[hybrid DFT (HSE06)] Al vacancy near the interface of SiO2 on polar Al0.25Ga0.75N surfaces, d = 3.9 Å from interface 2 into Al0.25Ga0.75N, (000-1) N-face of Al0.25Ga0.75N abutting SiO2, NN: 4 N (remark: one site in one model): M_tot (spin) for charge state 0 = 3 μ_B, d_min(N–N) across the vacancy, q = 0 = 3.48 Å, highest Hirshfeld atomic spin density, on N, q = 0 = 0.74 μ_B